* ZnS in P63mc, slip by 1/3[-12-10] on (10-10), between atomic planes 2.20 Å apart: DFT (r2SCAN) modulus of the Burgers vector for this slip 3.807 Å
* Al(CH<sub>3</sub>)<sub>2</sub>F adsorbed on the Al/Co-terminated CoAl(110) surface: rev-vdW-DF2 (remark: some starts fell apart, so it may be short-lived) ΔZPE_ads 0.01 eV, net Bader charge of the adsorbate -0.23 e, ΔΦ upon adsorption (1 adsorbate per 0.91 nm²) 0.22 eV, maximum harmonic vibrational wavenumber of the adsorbate 2986 1/cm
* fragmentation of a free RuCl molecule into atomic ruthenium and the Cl⁻ anion upon electron capture: PBE0-D3(BJ)//ωB97X-D3(BJ) (remark: not checked against measurements; includes a large, rough spin-orbit shift; an atom's spin-orbit lowering may be too small) thermochemical onset at 0 K 0.17 eV
* the gas-phase reaction Si2H6 → SiH3 + SiH3: ωB97M(2)//PBE0-D3(BJ) BDE_298 321.1 kJ mol⁻¹
* IrO(CH<sub>2</sub>CHCHCH<sub>2</sub>)(ads) → IrO(ads) + CH<sub>2</sub>CHCHCH<sub>2</sub>(ads) on Ir(211): harmonic transition-state theory on rev-vdW-DF2 (remark: this method missed its lab check on barriers; the barrier may be far too high, as the path may not begin at the reactant's lowest pose) log10 of the forward rate constant in s⁻¹ at 200 °C 7.8, log10 of the forward rate constant in s⁻¹ at 300 °C 8.8, log10 of the forward rate constant in s⁻¹ at 400 °C 9.4, log10 of the site-normalized backward rate constant in s⁻¹ at unit coverages, 300 °C 1.1
* breaking of the Si-N bond by F⁻(aq) in silicon nitride modeled as the cluster Si(NH<sub>2</sub>)<sub>2</sub>F-NHSiH<sub>3</sub>, 4 additional explicit water molecules, 1 M etchant, associative mechanism: r²SCAN-D4/SMD//B3LYP-D4 (remark: this method missed its lab check) Gibbs free energy of association of the separated reactants into the reactant complex at 25 °C 14.5 kJ mol⁻¹, Gibbs free energy difference ΔG at 25 °C of transition state 1 (Si-O formation accompanied by H transfer) with respect to the sum of the isolated reactants 60.0 kJ mol⁻¹, G<sub>rel</sub> of the 1st intermediate (adduct, T = 25 °C, referenced to separated reactants) 37.0 kJ mol⁻¹, free energy at 25 °C of the second activated complex (2 hydrogen transfers) relative to the sum of the individual reactant free energies 41.1 kJ mol⁻¹, G<sub>rel</sub> of intermediate 2 (adduct, 25 °C, reference: reactants at infinite separation) -30.5 kJ mol⁻¹, ΔG(isolated reactants → TS3) at 25 °C with the Si-F bond forming in TS3 37.4 kJ mol⁻¹
* H/Ge(100)-(2×1) with H-Ge-Ge-H dimers, etch step (*Ge)2(*GeH)GeH + HF(g) + H2O(g) → (*Ge)2(*GeH)GeF + H2(g) + H2O(g) (HF replacing H, with H2O as the proton's relay), 1.28 nm² supercell: transition-state theory on rev-vdW-DF2//r²SCAN+rVV10 (remark: r2SCAN+rVV10 missed its lab check on barriers) log10 of the elementary-step rate constant in s⁻¹ from the adsorbed state at T = 25 °C -7.6, log10 of the elementary-step rate constant in s⁻¹ from the adsorbed state at T = 250 °C 0.9, log10 of the elementary-step rate constant in s⁻¹ from the adsorbed state at T = 600 °C 5.3
* reaction ClO<sub>3</sub>F(g) + e⁻ → ClO<sub>3</sub>⁺(g) + F(g) + 2e⁻: ωB97M-V//ωB97X-D3(BJ) (remark: not checked against measurements) thermochemical onset at 0 K 13.79 eV
* 4H-silicon carbide, complex formed by boron on the carbon site and fluorine on the carbon site, 4H polytype, charge +1, spin 1/2, on the quasi-cubic site of C and the quasi-cubic site of C, about C1 symmetry, nucleus: Si with 2 C at 1.83 to 1.84 Å and 1 B at 1.87 Å, 3.42 Å from the atom with the most spin: r²SCAN on HSE06 geometries (remark: this charge is never the stable one; the isotropic part lacks core polarization) isotropic hyperfine constant a(²⁹Si) -64.3 MHz, ²⁹Si anisotropic hyperfine parameter b (with A∥ = a + 2b) -18.9 MHz
* B20 cobalt monosilicide in P2<sub>1</sub>3, sulfur on the cobalt site: DFT-PBEsol (remark: not checked against measurements) lowest principal value of the force dipole tensor (positive when it dilates the crystal) 10.3 eV, second-largest principal component of the elastic dipole tensor (positive if the defect expands the lattice) 13.6 eV, highest principal component of the elastic dipole tensor, P<sub>max</sub> (positive for expansion of the host) 16.6 eV
* amorphous gallium zinc oxide (Ga:Zn = 1:1 in atomic ratio) with interstitial hydrogen, S5 (162-atom structural model): DFT (r2SCAN) (remark: a learned potential made the glass; not checked against measurements) site-averaged energy over all O sites above the lowest-energy form found, q = +1 0.70 eV, σ(E) across all O sites at charge +1 0.38 eV
* unimolecular gas-phase decomposition of TiCl<sub>3</sub>(O<sub>2</sub>CH) to TiCl<sub>3</sub> + O<sub>2</sub>CH: B2GP-PLYP-D3(BJ)//ωB97X-D3(BJ) (remark: not checked against measurements) bond strength (BDE, 0 K) 4.30 eV
* the gas-phase dissociation PdH(acac)⁻ → PdH + acac⁻, acac: acetylacetonato: ωB97M-V//ωB97X-D3(BJ) (remark: not checked against measurements) ΔE of dissociation at 0 K 1.40 eV
* diamond cubic Si in Fd-3m, Pt on Si's site next to interstitial O, charge +1, spin 1/2, about Cs symmetry, nucleus: Pt with 4 Si at 2.33 to 2.37 Å, part of the defect and with the most spin: DD-PBE0 on HSE06 geometries (remark: probably depends on the cell's size) atomic spin population (Voronoi partitioning) 0.142 electrons
* Ru(0001) fully covered with fcc-site H, surface Ru atom (bonded to 2 H and 9 Ru, and to Al of the adsorbate; level with the adsorbate-free surface's top heavy atom; one of 2 alike) beside reacted AlMe2(OiPr) (split into C4H10AlO (on Ru) and CH4 (with H from the slab, with no bond to the surface)), 0.99 nm⁻² coverage: r²SCAN on r²SCAN+rVV10 geometries (remark: other products may be lower) Bader charge on Ru in the ground state -0.24 e, Bader charge on core-ionised Ru, counting the hole's positive charge -0.49 e
* a vacancy of O at the 180° domain wall on (010) in polar orthorhombic (Pca21) HfO2, with the tetragonal pattern kept and the polar layers in register, charge +2, defect at (0.25, 0.75, 0.25) of the non-polar parent's cell, 3-fold O site, one defect per 106 Å² of wall: LDA on r²SCAN+rVV10 geometries (remark: not checked against measurements; uncorrected for its images' field, which can attract the wall) magnitude of the defect energy difference between the two domains 0.012 eV
* amorphous In<sub>2</sub>O<sub>3</sub>, In atom (bonded to 5 O; 3.16 Å from the defect) at interstitial H (charge -1; as H on metal; nearest metals In at 1.8 Å, In at 1.9 Å, In at 3.2 Å, In at 3.3 Å and In at 3.4 Å): LAK on r²SCAN geometries (remark: such values missed their lab check, which had only other elements; a learned potential made the glass; usually not the lowest form at this charge; includes a lasting rearrangement of the glass) C_Q(¹¹⁵In) 247 MHz
* amorphous InGaZnO_x (In/Ga/Zn molar ratio 1/4/1), Ga atom (bonded to 4 O at 1.82 to 1.90 Å), defect-free, melt-quenched sample 2: r²SCAN with semicore states (remark: such values missed their lab check; a learned potential made the glass) ⁷¹Ga quadrupole coupling constant (C_Q) 17.0 MHz
* gaseous AsH2I, name: iodoarsine: CCSD(T)//ωB97X-D3(BJ) (remark: not checked against measurements) adiabatic electron affinity E<sub>ea</sub> 1.28 eV
* Al<sub>3</sub>Ta (tantalum trialuminide) in I4/mmm, aluminum vacancy, D0_22 structure: RPBE + transition-state theory with r²SCAN vibrations (remark: the same calculation in r2SCAN missed its lab check on diffusion in compounds) log10 of the defect diffusion coefficient along the c axis in cm²/s at 300 °C -11.8
* P42/nmc tetragonal ZrO<sub>2</sub>, Mg on 9.38% of cation sites, compensating O vacancies on 4.69% of O sites, zero stress, one Zr<sub>29</sub>Mg<sub>3</sub>O<sub>61</sub> special quasirandom structure (SQS): r²SCAN+rVV10 (remark: not checked against measurements) K<sub>VRH</sub> 185 GPa, arithmetic mean of the Voigt and Reuss shear moduli 67 GPa
* lead interstitial in amorphous Pd<sub>78</sub>Cu<sub>6</sub>Si<sub>16</sub>, starting positions at the largest voids, after relaxation, mean over sites: PBEsol on r²SCAN geometries (remark: the same calculation in r2SCAN missed its lab check; a learned potential made the glass; single hops understate the barrier to diffusion) activation energy of the lowest-barrier elementary jump 1.26 eV
* HF adsorbed on the clean NiO(100) surface, undissociated, 0.73 molecules/nm²: rev-vdW-DF2//r²SCAN+rVV10 (remark: not checked against measurements; no Hubbard U; at best metastable, as a reacted form is lower in r2SCAN+rVV10) E<sub>ads</sub> (negative for stable adsorption) -0.51 eV
* H<sub>3</sub>PO<sub>4</sub>-mediated hydrolytic cleavage of the Si–Si bond of the silicon model cluster Si(SiH<sub>3</sub>)F<sub>2</sub>-SiH<sub>3</sub> in water, 3 additional explicit water molecules, 1 M etchant, associative mechanism: LC-ωPBE-D3(BJ)/SMD//B3LYP-D4 (remark: this method missed its lab check; the change with temperature is unreliable) log10 of the pseudo-first-order Eyring rate constant per bond in s⁻¹ at 80 °C and 1 mol/L etchant -3.3, log10 of the pseudo-first-order Eyring rate constant per bond in s⁻¹ at 160 °C and 1 mol/L etchant -2.1